Compound & Case & Method & Shortest nonbonded distance from adsorbate Zn to surface C [Å] \\
\hline
ZnEt2 adsorbed on a free sheet of graphene & coverage 0.77 per nm², intact & r²SCAN+rVV10 & 3.46 \\